Task: estimate the DFT-PBEsol result for cubic perovskite CsHgF3 (under 5 GPa) (remark: without LO-TO splitting).
Answer: top zone-centre optical mode 427 cm-1

Q: What does DFT-PBEsol give for hcp Mg (P63/mmc) (ε_biax = +3% in the (10-10) plane) (remark: doubtful; without LO-TO splitting)?
A: The top zone-centre optical mode is 228 cm-1.
Experiment gives unstrained Mg (hcp, P63/mmc) a highest zone-centre phonon of 7.23 THz (290 K, Γ3+ mode, from force-constant fit to measured phonon data).